Simulation summary

According to DD-r2SCANH with spin-orbit coupling, LuHfN2Cl in P3m1 has an excess of the least direct gap over the band gap by DD-r2SCANH of 0.21 eV. According to DFT-r2SCAN, Rb2KHoF6 in Fm-3m has a density of 4.05 g/cm³ and an energy above competing phases of 29 meV/atom. At the DFT-HSE06 level, ScCrN2 (scandium chromium nitride) in R-3m shows a calculated band gap of 2.47 eV. According to DFT-PBE, BaIr2P2 in I4/mmm has a formation energy of -0.87 eV per atom. At the DFT-PBE level, KBaNb2O6 (potassium barium niobium oxide) in P4/mmm shows a formation energy of -2.71 eV per atom. According to r2SCAN+rVV10, Ac2InSe4Cl in C2/m has a formation energy of -1.92 eV per atom. At the DFT-r2SCAN level, Dy3CoGaS7 (dysprosium cobalt gallium sulfide) in P6_3 shows a formation energy of -1.74 eV per atom. According to r2SCAN+rVV10, lithium strontium aluminum fluoride (LiSAF) has a shear modulus of 32 GPa and a Young's modulus of 84 GPa. Measurements on it find a Young's modulus of 109 GPa (trigonal, 300 K).